Computed values

ordered LuSe0.5S0.5 [P4/mmm] was studied in HSE06, where its volume equals 20.8 A^3/atom.